ScIn3C3 in P-6m2 was studied in r²SCAN, where its lowest optical phonon at the zone centre (negative if imaginary) equals 56.50 cm⁻¹.
Sr2TiSnO6 in Fm-3m was studied in GGA-PBEsol, where its lowest optical phonon at the zone centre (negative if imaginary) equals -138.4 cm⁻¹, its mean electronic relative permittivity equals 4.932, its long-wavelength refractive index (mean over directions) equals 2.221 and its birefringence (extraordinary less ordinary index) equals 0.000.
tetragonal TiH2 (-1.6% biaxial strain in the (001) plane) was studied in GGA-PBEsol, where its lowest optical phonon at the zone centre (negative if imaginary) equals 1160 cm⁻¹.
wurtzite CuCl was studied in GGA-PBE, where its lowest optical phonon at the zone centre (negative if imaginary) equals 35.86 cm⁻¹.
Zn6B2C3O3 in Pmm2, No. 25 was studied in MACE-MPA-0 (machine-learned potential), where its lowest optical phonon at the zone centre (negative if imaginary) equals -222.2 cm⁻¹.
CrMnB8 in C2/m, No. 12 was studied in MACE-MPA-0 (machine-learned potential), where its lowest optical phonon at the zone centre (negative if imaginary) equals 195.6 cm⁻¹.
An ultrathin sheet of As2Se3 was studied in GGA-PBEsol, where its lowest optical phonon at the zone centre (negative if imaginary) equals 23.91 cm⁻¹.
InN (+0.75% biaxial strain in the (0001) plane) was studied in PBE+D3(BJ), where its lowest optical phonon at the zone centre (negative if imaginary) equals 81.78 cm⁻¹.